compound & symmetry & functional & remark & result \\
\hline
LiLaNI & R3m & DFT-PBEsol & - & isotropic shear modulus μ (Hill approximation) 16.20 GPa; isotropic Young's modulus in the Voigt–Reuss–Hill (VRH) scheme 43.57 GPa; elastic constant C11 87.75 GPa; elastic constant C12 46.62 GPa; elastic constant C13 24.82 GPa \\
hexagonal CaIn2LaNi4 & P-6m2 & PET-OMat-S (machine-learned potential) & - & isotropic shear modulus μ (Hill approximation) 27.08 GPa; isotropic Young's modulus in the Voigt–Reuss–Hill (VRH) scheme 70.81 GPa; elastic constant C11 132.8 GPa; elastic constant C12 75.03 GPa; elastic constant C13 27.52 GPa; elastic constant C33 72.73 GPa \\
Ca2LaRuO6 & P-1 & SevenNet-l3i5+D3(BJ) (machine-learned potential) & not the ground state; doubtful & isotropic shear modulus μ (Hill approximation) 37.27 GPa; isotropic Young's modulus in the Voigt–Reuss–Hill (VRH) scheme 102.2 GPa; νH 0.371; longitudinal sound velocity vl (polycrystalline) 6.050 km s⁻¹; polycrystalline transverse sound velocity 2.741 km s⁻¹; Debye temperature (elastic) 382.4 K \\
rhombohedral Cd5SSe4 & R3m & Stillinger-Weber (force field) & - & isotropic shear modulus μ (Hill approximation) 32.99 GPa; isotropic Young's modulus in the Voigt–Reuss–Hill (VRH) scheme 82.48 GPa; elastic constant C11 101.7 GPa; elastic constant C12 33.40 GPa; elastic constant C13 29.87 GPa; elastic constant C33 105.2 GPa \\
tetragonal Ca3O4Zn & I4/mmm & DFT-PBEsol & - & isotropic shear modulus μ (Hill approximation) 75.81 GPa; isotropic Young's modulus in the Voigt–Reuss–Hill (VRH) scheme 189.3 GPa; elastic constant C11 221.3 GPa; elastic constant C12 62.01 GPa; elastic constant C13 78.34 GPa \\
monoclinic BiCl4Sc3Se4 & Cm & rVV10 & - & isotropic shear modulus μ (Hill approximation) 14.05 GPa; isotropic Young's modulus in the Voigt–Reuss–Hill (VRH) scheme 35.87 GPa; maximum zone-centre vibrational frequency of the computational cell 296.8 cm-1; excess enthalpy over a mechanical mixture of P63mc BiSeCl and P63mc ScSeCl 5.624 meV atom⁻¹; νH 0.276; hole conductivity effective mass (directional harmonic mean) 2.241 m₀ \\
tetragonal AgAl4LaMg & P4/mmm & PET-OMAD-S (machine-learned potential) & - & isotropic shear modulus μ (Hill approximation) 37.20 GPa; isotropic Young's modulus in the Voigt–Reuss–Hill (VRH) scheme 93.79 GPa; elastic constant C11 119.6 GPa; elastic constant C12 18.85 GPa; elastic constant C13 45.53 GPa; elastic constant C33 137.7 GPa \\
monoclinic Hg6SSe4Te & Cm & Stillinger-Weber (force field) & - & isotropic shear modulus μ (Hill approximation) 18.29 GPa; isotropic Young's modulus in the Voigt–Reuss–Hill (VRH) scheme 49.10 GPa; maximum zone-centre vibrational frequency of the computational cell 329.3 cm-1; excess enthalpy over a mechanical mixture of P3m1 Hg3Se2Te and P3m1 Hg3Se2S 0.532 meV atom⁻¹; νH 0.342; longitudinal sound velocity vl (polycrystalline) 3.055 km s⁻¹ \\
rhombohedral Ba4ClHN2 & R-3m & PET-MAD-S 1.6 (machine-learned potential) & - & isotropic shear modulus μ (Hill approximation) 21.15 GPa; isotropic Young's modulus in the Voigt–Reuss–Hill (VRH) scheme 53.45 GPa; elastic constant C11 66.16 GPa; elastic constant C12 25.19 GPa; elastic constant C13 22.07 GPa; elastic constant C33 67.77 GPa \\
trigonal KS2Sc & P-3m1 & PET-OMAD-S+D3(BJ) (machine-learned potential) & - & isotropic shear modulus μ (Hill approximation) 34.05 GPa; isotropic Young's modulus in the Voigt–Reuss–Hill (VRH) scheme 84.75 GPa; elastic constant C11 102.0 GPa; elastic constant C12 32.04 GPa; elastic constant C13 28.18 GPa; elastic constant C33 117.5 GPa \\
cubic Mo2NbTi & F-43m & PET-OMAD-S (machine-learned potential) & - & isotropic shear modulus μ (Hill approximation) 45.39 GPa; isotropic Young's modulus in the Voigt–Reuss–Hill (VRH) scheme 126.0 GPa; elastic constant C11 275.9 GPa; elastic constant C12 144.2 GPa; elastic constant C44 35.25 GPa; νH 0.388 \\
orthorhombic AlGa3P2Sb2 & Pmm2 & optPBE-vdW & - & isotropic shear modulus μ (Hill approximation) 35.70 GPa; isotropic Young's modulus in the Voigt–Reuss–Hill (VRH) scheme 88.44 GPa; νH 0.239; Vickers hardness (empirical model) 5.391 GPa; longitudinal sound velocity vl (polycrystalline) 4.851 km s⁻¹; polycrystalline transverse sound velocity 2.842 km s⁻¹ \\
orthorhombic Ga3InP3Sb & Amm2 & MACE-MPA-0 (machine-learned potential) & - & isotropic shear modulus μ (Hill approximation) 33.50 GPa; isotropic Young's modulus in the Voigt–Reuss–Hill (VRH) scheme 86.35 GPa; νH 0.289; Vickers hardness (empirical model) 5.059 GPa; longitudinal sound velocity vl (polycrystalline) 4.954 km s⁻¹; polycrystalline transverse sound velocity 2.700 km s⁻¹ \\
trigonal C3Nb3TaW2 & P3m1 & PET-MAD-S 1.6 (machine-learned potential) & - & isotropic shear modulus μ (Hill approximation) 97.75 GPa; isotropic Young's modulus in the Voigt–Reuss–Hill (VRH) scheme 260.0 GPa; elastic constant C11 417.2 GPa; elastic constant C12 161.6 GPa; elastic constant C13 176.6 GPa; elastic constant C33 426.1 GPa \\
MgBeAsH & P3m1 & DFT-PBEsol & - & isotropic shear modulus μ (Hill approximation) 38.75 GPa; isotropic Young's modulus in the Voigt–Reuss–Hill (VRH) scheme 98.07 GPa; elastic constant C11 150.0 GPa; elastic constant C12 68.97 GPa; elastic constant C13 28.08 GPa; elastic constant C33 102.3 GPa \\
Heusler Ru2SiTi & - & DFT-r2SCAN & - & isotropic shear modulus μ (Hill approximation) 148.1 GPa; isotropic Young's modulus in the Voigt–Reuss–Hill (VRH) scheme 374.8 GPa; elastic constant C11 499.2 GPa; elastic constant C12 150.5 GPa; elastic constant C44 132.7 GPa; νH 0.266 \\
orthorhombic AlAs4In4P & Imm2 & DFT-PBEsol & - & isotropic shear modulus μ (Hill approximation) 29.43 GPa; isotropic Young's modulus in the Voigt–Reuss–Hill (VRH) scheme 75.99 GPa; νH 0.291; Vickers hardness (empirical model) 4.444 GPa; longitudinal sound velocity vl (polycrystalline) 4.411 km s⁻¹; polycrystalline transverse sound velocity 2.394 km s⁻¹ \\
trigonal Hg3S2Se & P31m & Stillinger-Weber (force field) & - & isotropic shear modulus μ (Hill approximation) 22.25 GPa; isotropic Young's modulus in the Voigt–Reuss–Hill (VRH) scheme 59.65 GPa; elastic constant C11 93.79 GPa; elastic constant C12 49.04 GPa; elastic constant C13 44.30 GPa; elastic constant C33 98.16 GPa \\
rhombohedral FeTi & R-3m & PET-OMAD-S (machine-learned potential) & - & isotropic shear modulus μ (Hill approximation) 88.77 GPa; isotropic Young's modulus in the Voigt–Reuss–Hill (VRH) scheme 229.7 GPa; elastic constant C11 341.5 GPa; elastic constant C12 107.7 GPa; elastic constant C44 73.76 GPa; maximum zone-centre vibrational frequency of the computational cell 276.7 cm-1 \\
monoclinic C2NbTa3 & Pm & PET-OMAD-S (machine-learned potential) & - & isotropic shear modulus μ (Hill approximation) 101.8 GPa; isotropic Young's modulus in the Voigt–Reuss–Hill (VRH) scheme 264.6 GPa; νH 0.300; longitudinal sound velocity vl (polycrystalline) 5.161 km s⁻¹; polycrystalline transverse sound velocity 2.758 km s⁻¹; Debye temperature (elastic) 383.8 K \\
rhombohedral In4SSeTe2 & R3m & PET-MAD-S 1.6+D3(BJ) (machine-learned potential) & - & isotropic shear modulus μ (Hill approximation) 15.67 GPa; isotropic Young's modulus in the Voigt–Reuss–Hill (VRH) scheme 39.63 GPa; elastic constant C11 63.28 GPa; elastic constant C12 20.51 GPa; elastic constant C13 13.98 GPa; elastic constant C33 38.45 GPa \\
hexagonal C2GaSZr4 & P-6m2 & SevenNet-0 (machine-learned potential) & - & isotropic shear modulus μ (Hill approximation) 53.02 GPa; isotropic Young's modulus in the Voigt–Reuss–Hill (VRH) scheme 140.4 GPa; elastic constant C11 195.4 GPa; elastic constant C12 88.08 GPa; elastic constant C13 105.0 GPa; elastic constant C33 216.8 GPa \\
BaB2SiSe6 & P1 & DFT-PBEsol & - & isotropic shear modulus μ (Hill approximation) 24.65 GPa; isotropic Young's modulus in the Voigt–Reuss–Hill (VRH) scheme 61.67 GPa; νH 0.251; longitudinal sound velocity vl (polycrystalline) 3.849 km s⁻¹; polycrystalline transverse sound velocity 2.220 km s⁻¹ \\
tetragonal Ag2LiSbTe4 & I-42m & PET-OMAD-S (machine-learned potential) & - & isotropic shear modulus μ (Hill approximation) 13.02 GPa; isotropic Young's modulus in the Voigt–Reuss–Hill (VRH) scheme 34.83 GPa; elastic constant C11 45.71 GPa; elastic constant C12 28.38 GPa; elastic constant C13 30.78 GPa; elastic constant C33 50.27 GPa \\